Simulation summary

low-density amorphous InGaZnO4 (5.53 g/cm³), In atom (bonded to 5 O; 3.26 Å from the defect) at interstitial H (charge -1; as H on metal; nearest metals In at 1.8 Å, In at 2.0 Å, In at 3.3 Å, Zn at 3.4 Å and Ga at 3.4 Å) by DFT (r2SCAN) (remark: such values missed their lab check, which had only other elements; a learned potential made the glass; usually not the lowest form at this charge) => quadrupole coupling C_Q of ¹¹⁵In 252 MHz, field-gradient asymmetry η 0.50
amorphous InZnO_x (In/Zn = 1/1), In atom (bonded to 6 O at 2.15 to 2.23 Å), defect-free, melt-quenched sample 3 by DFT (r2SCAN) (remark: such values missed their lab check, which had only other elements; a learned potential made the glass) => quadrupole coupling C_Q of ¹¹⁵In -109 MHz, field-gradient asymmetry η 0.85
In2O3 in the amorphous phase, In atom (bonded to 5 O at 2.10 to 2.20 Å), defect-free, melt-quenched sample 4 by HSE06 on r2SCAN geometries (remark: such values missed their lab check, which had only other elements; a learned potential made the glass) => quadrupole coupling C_Q of ¹¹⁵In -159 MHz
amorphous In-Ga oxide (In:Ga = 3:1), In atom (bonded to 6 O; to 5 O without the defect; 3.70 Å from the defect) at an O vacancy holding one H (charge +1; as H on metal; the missing O was bonded to 3 In and 1 Ga; nearest metals In at 2.1 Å, In at 2.4 Å, In at 2.5 Å, Ga at 3.2 Å and Ga at 3.4 Å) by HSE06 on r2SCAN geometries (remark: such values missed their lab check, which had only other elements; a learned potential made the glass; includes a lasting rearrangement of the glass) => quadrupole coupling C_Q of ¹¹⁵In 250 MHz
amorphous In-Ga-Zn oxide (In:Ga:Zn = 3:1:2), In atom (bonded to 4 O; to 5 O without the defect; 3.44 Å from the defect) at interstitial H (charge +1; as a hydroxyl; nearest metals Zn at 2.2 Å, Ga at 2.5 Å, Ga at 2.8 Å, Zn at 2.8 Å and In at 3.0 Å) by LAK on r2SCAN geometries (remark: such values missed their lab check, which had only other elements; a learned potential made the glass) => quadrupole coupling C_Q of ¹¹⁵In 105 MHz
amorphous indium gallium zinc oxide with an atomic ratio of In:Ga:Zn = 4:2:3, In atom (neighbours O at 2.07, 2.08, 2.10 and 2.13 Å; nearest metal Ga at 3.12 Å; 2.49 Å from the defect) at interstitial H (charge +1; as a hydroxyl; nearest metals Zn at 2.4 Å, In at 2.5 Å, Zn at 2.5 Å, In at 2.6 Å and In at 2.6 Å) by LAK on r2SCAN geometries (remark: such values missed their lab check, which had only other elements; a learned potential made the glass) => quadrupole coupling C_Q of ¹¹⁵In 181 MHz, field-gradient asymmetry η 0.57
amorphous In-Ga-Zn oxide (In:Ga:Zn = 5:1:3), In atom (with a share of the trapped electrons; neighbours O at 2.17, 2.21, 2.30, 2.34 and 2.39 Å; nearest metal Zn at 3.11 Å; 2.78 Å from the defect) at interstitial H (charge -1; as a hydroxyl; nearest metals Zn at 2.4 Å, In at 2.6 Å, In at 2.7 Å, In at 2.7 Å and In at 2.8 Å) by LAK on r2SCAN geometries (remark: such values missed their lab check, which had only other elements; a learned potential made the glass; it may ionize in a larger cell; metals trap two of the electrons, and in HSE06 such forms are almost never as stable as charge +1) => quadrupole coupling C_Q of ¹¹⁵In -208 MHz, field-gradient asymmetry η 0.40
amorphous indium gallium zinc oxide with an atomic ratio of In:Ga:Zn = 2:1:1, In atom (bonded to 6 O at 2.10 to 2.21 Å), defect-free, melt-quenched sample 7 by HSE06 on r2SCAN geometries (remark: such values missed their lab check, which had only other elements; a learned potential made the glass) => quadrupole coupling C_Q of ¹¹⁵In 106 MHz